{"formula": "hexagonal Sc2O2S", "sg": "P6_3/mmc", "case": "(10-10) face, top layer a half layer of S, then ScO, from the bulk band edges", "xc": "r2SCAN meta-GGA", "E_vac − E_VBM [eV]": 6.0}
{"formula": "trigonal Bi4In2S9", "sg": "P-3c1", "case": "(0001) face, top layer In, then 3 S, from the bulk band edges", "xc": "HSE06 hybrid DFT", "E_vac − E_VBM [eV]": 6.6}
{"formula": "Ba3ZnO4", "sg": "R-3c", "case": "(10-14) surface, ending in Ba over O, from the bulk band edges", "xc": "r2SCAN meta-GGA", "E_vac − E_VBM [eV]": 2.5}
{"formula": "hexagonal K6HgSe4", "sg": "P6_3mc", "case": "(10-10) face, top layer K, then 2 K, from the bulk band edges", "xc": "HSE06 hybrid DFT", "E_vac − E_VBM [eV]": 3.4}
{"formula": "alpha-P3N5", "sg": "C2/c", "case": "(20-1) face, top layer a half layer of P, then P and N, from the bulk band edges", "xc": "r2SCAN meta-GGA", "E_vac − E_VBM [eV]": 6.6}
{"formula": "Sc2TeS2", "sg": "Immm", "case": "(011) surface, ending in S over Sc, from the bulk band edges", "xc": "HSE06 hybrid DFT", "E_vac − E_VBM [eV]": 5.8}
{"formula": "tetragonal CaMn2P2", "sg": "I4/mmm", "case": "(101) face, top layer P, then Mn, from the bulk band edges", "xc": "HSE06 hybrid DFT", "E_vac − E_VBM [eV]": 5.2}
{"formula": "PtGeSeS2", "sg": "C2/m", "case": "(100) surface, ending in S over PtS, from the bulk band edges", "xc": "r²SCAN+rVV10", "E_vac − E_VBM [eV]": 5.8}
{"formula": "rhombohedral SrGa2Sb2O7", "sg": "R32", "case": "(01-12) face, top layer a half layer of O, then Sb, from the bulk band edges", "xc": "HSE06 hybrid DFT", "E_vac − E_VBM [eV]": 6.7}
{"formula": "C10H8N14Zn", "sg": "P-1", "case": "(1-10) surface, ending in N over half a plane of H, N (out of CN), CH (out of ZnC2H2N3), N, 2 C (out of C2N), N, N (out of C2N), C, H, ZnCHN3 (out of ZnC2H2N3), H, N, C (out of CN), half a plane of H, HN4, C, C and CH, from the bulk band edges", "xc": "r²SCAN+rVV10", "E_vac − E_VBM [eV]": 5.5}
{"formula": "monoclinic Sb3AsSe6", "sg": "P2_1/m", "case": "(001) face, top layer Se, then Sb and Se, from the bulk band edges", "xc": "HSE06 hybrid DFT", "E_vac − E_VBM [eV]": 5.0}
{"formula": "orthorhombic Mg2(BO3)F", "sg": "Pnma", "case": "(111) face, top layer Mg, then OF, from the bulk band edges", "xc": "r2SCAN meta-GGA", "E_vac − E_VBM [eV]": 5.7}
{"formula": "orthorhombic Mn2GeS4", "sg": "Pnma", "case": "(010) face, top layer S, then Mn, from the bulk band edges", "xc": "r2SCAN meta-GGA", "E_vac − E_VBM [eV]": 5.7}
{"formula": "beta-Bi2Ti4O11", "case": "(010) face, top layer Bi2Ti4O11, then Bi2Ti4O11, from the bulk band edges", "xc": "r2SCAN meta-GGA", "E_vac − E_VBM [eV]": 6.2}
{"formula": "triclinic CoPO3F·3H2O", "sg": "P-1", "case": "(101) face, top layer 2 H (out of OH2), then O, FH, O (out of OH2) and OH, from the bulk band edges", "xc": "HSE06 hybrid DFT", "E_vac − E_VBM [eV]": 6.7}
{"formula": "monoclinic TiGe2O6", "sg": "C2/c", "case": "(100) face, top layer 2 O, then Ge, from the bulk band edges", "xc": "r2SCAN meta-GGA", "E_vac − E_VBM [eV]": 8.3}
{"formula": "CuAuF4", "sg": "P-1", "case": "(001) surface, ending in Au over F, from the bulk band edges", "xc": "r2SCAN meta-GGA", "E_vac − E_VBM [eV]": 7.3}
{"formula": "monoclinic AgSbS2", "sg": "C2/c", "case": "(102) face, top layer S, then S and Ag2Sb2, from the bulk band edges", "xc": "HSE06 hybrid DFT", "E_vac − E_VBM [eV]": 6.0}
{"formula": "monoclinic (NH4)2PaF7", "sg": "P2_1/c", "case": "(001) face, top layer a half layer of H, then H, from the bulk band edges", "xc": "r²SCAN+rVV10", "E_vac − E_VBM [eV]": 8.0}
{"formula": "Ga7AlAs8", "sg": "F-43m", "case": "(110) surface, ending in Ga3AlAs4 over Ga4As4, from the bulk band edges", "xc": "r2SCAN meta-GGA", "E_vac − E_VBM [eV]": 5.2}
{"formula": "tetragonal CaNiCoF6", "sg": "P4_2nm", "case": "(100) face, top layer 2 F, then F, from the bulk band edges", "xc": "HSE06 hybrid DFT", "E_vac − E_VBM [eV]": 8.2}
{"formula": "trigonal KLaFe(CN)6", "sg": "P-31c", "case": "(10-10) face, top layer 2 N, then KLaN2, from the bulk band edges", "xc": "r2SCAN meta-GGA", "E_vac − E_VBM [eV]": 5.7}
{"formula": "monoclinic AgVOF4", "sg": "P2_1/c", "case": "(001) face, top layer F, then F, from the bulk band edges", "xc": "HSE06 hybrid DFT", "E_vac − E_VBM [eV]": 9.3}
{"formula": "C9H7BrCuN3O2", "sg": "P-1", "case": "(110) surface, ending in CuH over H, from the bulk band edges", "xc": "r²SCAN+rVV10", "E_vac − E_VBM [eV]": 4.7}